First-principles data

Within r2SCAN, oxygen-vacancy-assisted migration of oxygen-site carbon in o-HfO$_{2}$ (Pca2$_{1}$, No. 29) (path: the lowest for long-range travel along one line, charge 0) (remark: a rival form or path lies close; not checked against measurements) is found to have a lowest principal value of the elastic dipole difference, saddle point minus orientation-averaged ground state (positive = expansive) of -2.7 eV, a second-largest eigenvalue of the migration dipole tensor P$_{sad}$ − ⟨P$_{gs}$⟩, ground state averaged over its orientations, positive sign for dilation of 9.1 eV and a max. principal value of the migration dipole tensor, transition state minus orientational average of the ground state (> 0 for expansion) of 14.3 eV. Within r2SCAN, manganese diffusing interstitially in 4H-SiC (path: the lowest for long-range travel within one plane, charge +2) (remark: the supercell may bias an open shell's anisotropy; not checked against measurements) is found to have a lowest principal value of the elastic dipole difference, saddle point minus orientation-averaged ground state (positive = expansive) of -5.0 eV, a second-largest eigenvalue of the migration dipole tensor P$_{sad}$ − ⟨P$_{gs}$⟩, ground state averaged over its orientations, positive sign for dilation of 0.1 eV and a max. principal value of the migration dipole tensor, transition state minus orientational average of the ground state (> 0 for expansion) of 13.8 eV.